Calculated properties

When an aluminum–tellurium defect pair (Al_{Si}–Te_{Si}) in diamond cubic Si (charge +1, atom: Al with 3 Si at 2.39 to 2.40 Å and 1 Te at 2.69 Å, part of the defect) is calculated with r2SCAN ΔSCF (remark: such values missed their lab check, which had only other elements; one k-point can split like atoms by about 0.3 eV), the Al 2p core-level shift with respect to Al_Si in the -1 charge state is 1.32 eV, the initial-state Al 2p binding-energy shift with respect to the Al_Si defect with charge -1 is 1.25 eV and the final-state contribution to the Al 2p core-level shift relative to Al on the Si site in charge state -1 is 0.07 eV.
We ran r2SCAN on the F-43m SiGe host with bismuth incorporated at 1.56% of the germanium lattice positions (3.7×10²⁰ cm⁻³) (ordered alloy, neutral dopants in a periodic supercell, undoped r2SCAN lattice parameters, without SOC) (remark: not checked against measurements) and found that its rigid-band E_F − E_CBM of the pure host at equal electron concentration is 0.150 eV and its D(E_F) for rigid bands of the pure host at matched electron density is 3.7e+21 per eV per cm³.
When an α-In2Se3-type monolayer of In2Se3 at the transition state of uniform polarization reversal (the polar form is taken with its fourfold metal below and sixfold above, doped by two symmetric gates, carriers at 300 K, atoms held fixed) is calculated with r2SCAN+rVV10 (remark: not checked against measurements), the electronic free energy relative to its polar form with 10×10¹³ holes per cm² is 59.96 meV per 5-atom cell, the electronic free energy relative to its polar form with 3×10¹³ holes per cm² is 42.78 meV per 5-atom cell, the electronic free energy relative to its polar form with 1×10¹³ holes per cm² is 38.30 meV per 5-atom cell, the electronic free energy relative to its polar form with no carriers is 36.19 meV per 5-atom cell, the electronic free energy relative to its polar form with 1×10¹³ electrons per cm² is 37.29 meV per 5-atom cell and the electronic free energy relative to its polar form with 3×10¹³ electrons per cm² is 37.32 meV per 5-atom cell.
We ran HSE06 (partly with r2SCAN force constants) + T-matrix and Boltzmann transport on a hydrogen interstitial in cubic GaP (charge state +1, free-carrier scattering neglected, defect concentration 1 × 10²⁰ cm⁻³) (remark: the same calculation in r2SCAN missed its lab check on dopants that give free carriers; the defect's scattering is probably a little low; rough, as an atom is too loosely held to be harmonic) and found that its relative reduction in κ_ph (300 K) is 68 % and its increase in thermal resistivity at 300 K is 19 m K/kW.
We ran HSE06 on an iron dopant on an indium site in bixbyite In2O3 (charge +2, spin 3/2, on the In site with 6 O at a mean 2.18 Å, about S6 symmetry, nucleus: O with 1 Fe at 1.91 Å and 3 In at 2.25 to 2.33 Å, 1.91 Å from the atom with the most spin, mean of 6 alike) and found that its N_p↑ − N_p↓ in the atom's PAW sphere is -0.049 electrons.
We ran LAK on r2SCAN geometries on an O atom (bonded to 1 In and 2 Zn; 2.31 Å from the defect) at an O vacancy (charge +2; the missing O was bonded to 1 In and 1 Ga; nearest metals In at 2.4 Å, Ga at 2.5 Å, In at 3.0 Å, Ga at 3.3 Å and Zn at 3.3 Å) in amorphous InGaZnO4 of low density (4.75 g/cm³) (remark: such values missed their lab check; a learned potential made the glass; includes a lasting rearrangement of the glass) and found that its electric quadrupole coupling constant C_Q of the O-17 nucleus is 4.06 MHz.
When a silicon interstitial in argutite (GeO2) is calculated with DD-RSH-CAM, the shortest Si–O bond length, q = +4 is 1.60 Å and the shortest Si–O bond length, q = +2 is 1.65 Å.
We ran DD-r2SCAN on a tellurium dopant on an oxygen site in monoclinic ZrO2 (lowest-energy structure taken separately for each charge) (remark: not checked against measurements) and found that its relaxation volume of the defect with charge 0 is 11.2 Å^3, its rate of change of formation energy with (001) in-plane biaxial tensile strain at charge 0 is -471 meV/% and its strain derivative of the defect formation energy under uniaxial tension along [100], charge state 0 is -60 meV/%.
We ran scalar-relativistic r2SCAN on an isolated pair of neutral V and Co atoms (lowest electronic state found, relative to the separate atoms) (remark: not checked against measurements; r2SCAN's free V atom has a configuration that isn't the lowest in CCSD(T); r2SCAN's free Co atom has a configuration that isn't the lowest in CCSD(T)) and found that its interatomic potential at 1.4 Å is 2.448 eV, its interatomic potential at 1.5 Å is 0.185 eV, its interatomic potential at 1.6 Å is -0.881 eV and its interatomic potential at 1.8 Å is -1.540 eV.
We ran harmonic transition-state theory on rev-vdW-DF2 on the reaction CH2CHCCH* → CHCHCCH* + H* on Co/Si-terminated CoSi2(110) (remark: this method missed its lab check on barriers) and found that its log₁₀ of the forward rate constant k_f (s⁻¹) at 200 °C is 6.8, its log₁₀ of the forward rate constant k_f (s⁻¹) at 300 °C is 7.8, its log₁₀ of the forward rate constant k_f (s⁻¹) at 400 °C is 8.6, its lg(k_rev/s⁻¹) at 300 °C, site-normalised, unit coverages is 6.4 and its log10 of the reactive sticking probability at 300 °C is 0.0.
When the band of the O-H stretch of weakly hydrogen-bonded OH bonded to Si (one mode per cell) at the reacting site before the step O-H* + GaMe3 → O-GaMe2* + CH4 on α-cristobalite SiO2(101) with 4.9 single silanols per nm² (1.6 nm² cell) is calculated with PBEsol (remark: such values missed their lab check in r2SCAN+rVV10), the vibrational frequency in the harmonic approximation is 3493 1/cm.
When monoclinic Nb2Se3 [P21/m] (structure optimized with r2SCAN, axes chosen so that c > a > b) is calculated with HSE06, the average carrier speed at the Fermi level is 3.72 ×10⁵ m/s.
When Si3Ge (P-4m2) doped with tellurium to 7.5×10²⁰ cm⁻³ (6.25% of the germanium sites) (ordered alloy, neutral dopants in a periodic supercell, undoped r2SCAN lattice parameters, without SOC) is calculated with LAK on r2SCAN geometries (remark: not checked against measurements), the rigid-band E_F − E_CBM of the pure host at equal electron concentration is 0.499 eV and the D(E_F) for rigid bands of the pure host at matched electron density is 7.3e+21 per eV per cm³.
We ran rev-vdW-DF2 on r2SCAN+rVV10 geometries on one CO2 molecule in OSG (SiCOH) with two methyl groups per three Si atoms (modeled as Si27C18O45H54) (at the minimum-energy site of one simulation cell, centre 2.53 Å from the closest atom of the guest-free glass, closest contact O···H = 2.45 Å) (remark: not checked against measurements; the glass is a bond-switching model) and found that its E_sol (vs. free gas, < 0 if bound) is -0.28 eV.
We ran r2SCAN on an O atom (bonded to 2 In and 2 Ga; 2.95 Å from the defect) at interstitial H (charge -1; as H on metal; nearest metals Zn at 1.7 Å, Ga at 1.9 Å, Ga at 2.5 Å, Ga at 2.8 Å and Zn at 3.1 Å) in In-Ga-Zn oxide (amorphous, 1:2:1 metal atomic ratio) (remark: such values missed their lab check; a learned potential made the glass; usually not the lowest form at this charge; includes a lasting rearrangement of the glass) and found that its electric quadrupole coupling constant C_Q of the O-17 nucleus is 3.06 MHz and its EFG tensor asymmetry is 0.27.
We ran r2SCAN on HSE06 geometries on a zinc dopant on a silicon site in β-Si3N4 [P63/m] (charge 0, spin 1, about Cs symmetry, nucleus: N with 2 Si at 1.74 to 1.75 Å and 1 Zn at 1.95 Å, with the most spin) and found that its ¹⁴N quadrupole coupling constant e²qQ/h is 3.88 MHz and its atomic spin population (Voronoi partitioning) is 0.679 electrons.